DFT results

We ran r²SCAN-D4//ωB97X-D3(BJ) on the gas-phase dissociative ionization e⁻ + ZnEt2(py) → ZnEt(py) + C2H5⁺ + 2 e⁻ (py: pyridine) (remark: not checked against measurements) and found that its thermochemical onset at 0 K is 10.68 eV. We ran r²SCAN-D4/SMD//B3LYP-D4 on the cleavage of the Y–O bond by HCl in water for the YCl₂(H₂O)-OY(OH)₂(H₂O) cluster model of Y₂O₃ (route starting with metal binding of the new group, in 1 M pre-associated etchant with 3 extra explicit solvent waters) (remark: this method missed its lab check; includes the metal's uptake of water; the metal may hold too few waters; forms with a further bridge, which can be much lower, were left out) and found that its Gibbs energy ΔG of the post-reactive complex relative to the reactants at infinite separation (25 °C) is -83.1 kJ mol⁻¹. When a Sn atom occupying a Ga lattice site in α-gallia (defect charge of +1) is calculated with r2SCAN, the radial distance R of the 3 nearest O atoms from Sn is 2.01 Å, the force constant k of the Sn–O stretch (3 nearest O atoms) is 12.4 eV/Å², the Sn–O distance (4th to 6th nearest O atoms) is 2.10 Å and the Sn–O stretching force constant for the 4th to 6th nearest O atoms is 6.6 eV/Å². We ran RPBE//rev-vdW-DF2 on ZnF/Ir(111) (remark: the same calculation in rev-vdW-DF2 missed its lab check) and found that its E_form (ref. Zn(s), HF(g), H₂(g)) is -1.03 eV. We ran rev-vdW-DF2 on AlH3Br adsorbed on Al/Sc-terminated Al3Sc(111) (remark: some starts fell apart, so it may be short-lived) and found that its minimum adsorbate–surface Al–Sc distance is 2.94 Å, its minimum adsorbate–surface H–Sc distance is 2.05 Å, its minimum adsorbate–surface H–Al distance is 1.92 Å, its d_Al–Br of the adsorbed species is 2.30 Å and its longest Al–H bond in the adsorbed species is 1.81 Å. We ran PBE0-D3(BJ)//ωB97X-D3(BJ) on the complex formed by HfF₄ and SiH₃N(CH₃)₂ in the gas phase before they exchange ligands to produce Hf(N(CH₃)₂)F₃ and SiH₃F (singlet state) (remark: not checked against measurements) and found that its enthalpy at 298 K with respect to the infinitely separated reactants is -83.4 kJ mol⁻¹. When HfI4 adsorbed on a full inhibitor layer of pyridine (bound by pyridine → C5H4N* + ½ H2; 4.7 per nm²) on bare W(110) (1.48 nm² cell, gas at 10 Pa) is calculated with transition-state theory on rev-vdW-DF2//r²SCAN+rVV10 (remark: not checked against measurements; with estimated vibrations), the log10 of the equilibrium site occupancy (fraction of sites) by the intact molecule at 250 °C, neglecting reactions is -10.8. When an unsupported (111) film with a thickness of 4.98 nm, made of elemental silver (No. 225) (21 monolayers, 300 K, transport along [1-21]) is calculated with PBEsol + non-self-consistent spin-orbit coupling on rescaled r²SCAN geometries (remark: not checked against measurements), the G_ball/W (ΔE_F = -0.2 eV) is 52.8 G₀/nm, the G_ball/W (ΔE_F = -0.1 eV) is 53.3 G₀/nm, the G_ball/W (ΔE_F = +0.1 eV) is 54.1 G₀/nm and the G_ball/W (ΔE_F = +0.2 eV) is 54.3 G₀/nm. We ran HSE06 ΔSCF on r²SCAN+rVV10 geometries on a C atom (bonded to 3 H and O; one of 4 alike) of intact adsorbed Hf(OMe)4 on (-111)-oriented monoclinic HfO₂ after surface hydroxylation (2.3 × 10¹⁴ terminal and 2.3 × 10¹⁴ bridging OH groups/cm²) (θ = 0.76 nm⁻²) (remark: not checked against measurements; a bond of the surface opens) and found that its C 1s ΔBE vs. C bonded to 3 H and O in Hf(OMe)4 gas is -0.82 eV. We ran PBEsol + harmonic transition-state theory on rescaled r²SCAN geometries and vibrations on O hopping between interstitial positions in trinickel aluminide (No. 221) (p(O₂) = 1 bar, dilute-solution approximation, compound formation neglected) (remark: not checked against measurements; run without spin, though r2SCAN would give the crystal moments) and found that its log10 permeability in atoms/(m·s) at 800 °C is 15.4. When W on In's site next to a vacancy of In in InGaZnO4 (P2/m) (Ga and Zn ordered in rows, charge +2, spin 1, on the In site with 6 O at a mean 2.19 Å and the In site with 6 O at a mean 2.19 Å, about C2 symmetry, nucleus: Ga with 5 O at 1.87 to 2.21 Å, 3.83 Å from the atom with the most spin, mean of 2 alike) is calculated with DD-PBE0 on HSE06 geometries, the ⁶⁹Ga quadrupolar coupling constant C_Q is 12.0 MHz and the spin density integrated over the atom's Voronoi cell is 0.000 electrons. We ran optB88-vdW//rev-vdW-DF2 on C2H5 adsorbed on Si-terminated CoSi2(111) (remark: the same calculation in rev-vdW-DF2 missed its lab check) and found that its E_f (vs. CH₄(g), H₂(g)) is 0.69 eV.